Simulation summary

Formula  Symmetry  Case  Method  Remark  Result
tetragonal ZrSiO₄  I4₁/amd  silicon-site strontium  r2SCAN meta-GGA  this charge state isn't settled  distance from the Sr atom to its nearest neighbour, O (charge +1) 2.27 Å; displacement of the Sr atom from the lattice site (charge +1) 0.86 Å
[Ca(NO₃)(OH)(H₂O)₅] in aqueous solution  -  distorted pentagonal bipyramidal, singlet, ligand bound by 1 O; ligand, in any protonation state: nitrate  ωB97M-V/SMD//B3LYP-D4 with no outer waters  -  intrinsic atomic orbital charge on Ca 1.77 e; intrinsic atomic orbital charge on the NO3 ligand -0.89 e; mean intrinsic atomic orbital charge per water ligand -0.01 e; intrinsic atomic orbital charge on the hydroxide ligand -0.82 e; intrinsic atomic orbital charge on the most positive H 0.429 e
amorphous Al2O3 between TiN(001) electrodes  -  N atom (bonded to 1 H at 1.04 Å and 3 Ti at 2.14 to 2.16 Å; bonded to the added H; 4.2 Å into the electrode from the electrode's other outer plane) at interstitial H (3.6 Å into the electrode from the electrode's outer plane) in a stack  PBEsol ΔSCF on r2SCAN geometries  atoms' shifts narrowly missed their lab check; one small model of the interface; the stack has a lower, rebuilt form  core-level N 1s binding-energy shift (relative to the same atom without the defect) 0.73 eV; initial-state part of the N 1s shift (relative to the same atom without the defect) 0.44 eV; final-state (screening) part of the N 1s shift (relative to the same atom without the defect) 0.29 eV
α-quartz SiO₂  -  oxygen-site carbon adjacent to silicon-site magnesium, most favourable atomic arrangement for each defect charge  DD-r2SCAN  depends on the cell's size; not checked against measurements  relaxation volume (charge -1, Fermi level at the valence band top) 4.2 Å³; relaxation volume (charge -1, Fermi level at the conduction band bottom) -16.5 Å³
beta-Si3N4  P63/m  O on N's site next to interstitial H, on the N site with 3 Si neighbours at a mean 1.73 Å, net spin 1 μB at charge -1 and 0 μB at charge -2, in a metastable form at charge -2  DD-r2SCAN + one-dimensional multiphonon theory with HSE06 coupling  one charge is never the lowest (negative U); a lower electronic state was found; the pair isn't bound at some charges; such values missed their lab check badly, and real capture can be far faster  direct multiphonon capture cross-section at 300 K (electron capture at charge -1) 2.4e-19 cm²
GaN  -  gallium-site scandium adjacent to the nitrogen self-interstitial, charge 0, spin 1/2, about C1 symmetry, nucleus: Ga with 4 N at 1.92 to 1.94 Å, 2.75 Å from the atom with the most spin  PBEsol on HSE06 geometries  -  quadrupole coupling eQVzz/h of ⁶⁹Ga 19.8 MHz; net spin on the atom (in its Voronoi cell) 0.030 electrons
otherwise unpassivated Si(001)-2×1 surface  -  band of the Sn-H stretch of SnH bonded to three Si (one mode per cell) at the reacting site before the step H* + H* → H2(g) (at the two atoms of one dimer (Si-H and Sn-H)), cell area 2.4 nm²  r2SCAN+rVV10  -  harmonic wavenumber 1877 cm-1; anharmonic wavenumber (Morse estimate) 1808 cm-1; harmonic wavenumber with D in place of H 1333 cm-1
the gas-phase ligand exchange Rh(C2H4)2(acac) + GeH4 → RhH(C2H4)2 + GeH3OC(CH3)(CHC(CH3)(O))  -  acac: acetylacetonate  PW6B95-D3(BJ)//ωB97X-D3(BJ)  not checked against measurements; a far lower saddle may exist  transition-state enthalpy at 298 K (relative to the separated reactants, singlet path, step 2 of 2) 130.7 kJ/mol